the B11 TiCu(1 0 0) surface (outermost layer half a plane of TiCu, subsurface TiCu) was studied in DFT-r2SCAN, where its tensile surface stress averaged over directions equals 2.4 N/m.